First-principles data

crystal  space group  system  theory  result  experimental value
W3Ti2SbAs9  No. 12  -  r²SCAN  volumetric mass density 9.00 g/cm³; decomposition energy (negative if stable) 54 meV per atom; cohesive energy E_c 4.41 eV atom⁻¹; DOS at E_F 0.16 per eV per atom  -
Ti5MoSb3  P63/mcm  -  r²SCAN  volumetric mass density 7.17 g/cm³; decomposition energy (negative if stable) 111 meV per atom; cohesive energy E_c 4.47 eV atom⁻¹; DOS at E_F 0.75 per eV per atom  -
ZnCd3P8  No. 4  -  r²SCAN  volumetric mass density 4.02 g/cm³; decomposition energy (negative if stable) 11 meV per atom; cohesive energy E_c 2.87 eV atom⁻¹  -
VCu2CsSe4  No. 28  -  r²SCAN  volumetric mass density 4.36 g/cm³; cohesive energy E_c 3.75 eV atom⁻¹  -
Zr21Sc15B4C36  No. 99  -  r²SCAN  volumetric mass density 5.19 g/cm³; decomposition energy (negative if stable) 57 meV per atom; cohesive energy E_c 7.09 eV atom⁻¹; DOS at E_F 0.23 per eV per atom  -
ThNH  No. 129  -  r²SCAN  volumetric mass density 8.64 g/cm³; decomposition energy (negative if stable) 47 meV per atom; cohesive energy E_c 5.77 eV atom⁻¹  -
V12Ag11O36  No. 8  -  r²SCAN  volumetric mass density 5.31 g/cm³; decomposition energy (negative if stable) 12 meV per atom; cohesive energy E_c 5.08 eV atom⁻¹; DOS at E_F 0.20 per eV per atom  -
ScHf2NbC3N  R3m  -  r²SCAN  volumetric mass density 9.50 g/cm³; decomposition energy (negative if stable) 25 meV per atom; cohesive energy E_c 7.61 eV atom⁻¹; DOS at E_F 0.16 per eV per atom  -
Y3NdS6  No. 11  -  r2SCAN+rVV10  volumetric mass density 4.58 g/cm³; decomposition energy (negative if stable) 5 meV per atom  -
NiHfAs  No. 187  no spin  r²SCAN  volumetric mass density 11.14 g/cm³; cohesive energy E_c 5.49 eV atom⁻¹; DOS at E_F 0.585 per eV per atom  -
ThScAl  P4mm  -  r²SCAN  volumetric mass density 7.09 g/cm³; decomposition energy (negative if stable) 42 meV per atom; cohesive energy E_c 4.80 eV atom⁻¹; DOS at E_F 0.77 per eV per atom  -
Au4Ti4N3  No. 187  -  r²SCAN  volumetric mass density 11.76 g/cm³; decomposition energy (negative if stable) 38 meV per atom; cohesive energy E_c 5.41 eV atom⁻¹; DOS at E_F 0.36 per eV per atom  -
La2Ba2O5  No. 164  -  r2SCAN+rVV10  volumetric mass density 6.02 g/cm³; decomposition energy (negative if stable) 153 meV per atom; cohesive energy E_c 6.21 eV atom⁻¹  -
bixbyite aluminum oxide  -  -  r²SCAN  volumetric mass density 3.86 g/cm³; decomposition energy (negative if stable) 40 meV per atom; cohesive energy E_c 6.41 eV atom⁻¹  Al2O3 (R-3c): density 3.98 g/cm³ (ceramic, sintered); Al2O3 (phase not stated): cohesive energy 3076 kJ/mol (298.15 K, enthalpy of atomisation at 298 K)
Ti16N15  No. 123  -  r²SCAN  volumetric mass density 5.35 g/cm³; decomposition energy (negative if stable) 6 meV per atom; cohesive energy E_c 6.64 eV atom⁻¹; DOS at E_F 0.43 per eV per atom  -
emplectite (CuBiS2)  -  -  PBEsol  volumetric mass density 6.60 g/cm³; decomposition energy (negative if stable) -1 meV per atom  density 6.38 g/cm³ (emplectite, 298 K)
Ag4GaTa3O12  P21/m  -  r²SCAN  volumetric mass density 8.83 g/cm³; decomposition energy (negative if stable) 64 meV per atom; cohesive energy E_c 5.51 eV atom⁻¹; DOS at E_F 0.21 per eV per atom  -
CoFeTa2GeSb  No. 24  -  r2SCAN+rVV10  volumetric mass density 11.53 g/cm³; decomposition energy (negative if stable) 35 meV per atom; cohesive energy E_c 5.88 eV atom⁻¹  -
Li7Au2  P-3m1  -  r²SCAN  volumetric mass density 5.23 g/cm³; decomposition energy (negative if stable) 10 meV per atom; cohesive energy E_c 2.33 eV atom⁻¹; DOS at E_F 0.35 per eV per atom  -
TlHg5K9Te5  No. 84  -  r2SCAN+rVV10  volumetric mass density 5.35 g/cm³; decomposition energy (negative if stable) 17 meV per atom; cohesive energy E_c 2.18 eV atom⁻¹  -
SnIn2Pd2Rh4Mn3  No. 59  -  r²SCAN  volumetric mass density 10.10 g/cm³; decomposition energy (negative if stable) 32 meV per atom; cohesive energy E_c 4.51 eV atom⁻¹; DOS at E_F 0.44 per eV per atom  -
RhRuFe6  No. 51  -  r²SCAN  volumetric mass density 9.07 g/cm³; decomposition energy (negative if stable) 86 meV per atom; cohesive energy E_c 4.96 eV atom⁻¹; DOS at E_F 0.73 per eV per atom  -
niobium(V) oxide  No. 62  -  r²SCAN  volumetric mass density 3.53 g/cm³; cohesive energy E_c 6.70 eV atom⁻¹  Nb2O5 (monoclinic): density 4.6 g/cm³; Nb2O5 (phase not stated): cohesive energy 6.85 eV per atom (atomization enthalpy at 298 K, from measured heats, thermochemical cycle)
Sn3Ge5O12  R-3  -  r²SCAN  volumetric mass density 5.02 g/cm³; cohesive energy E_c 4.80 eV atom⁻¹  -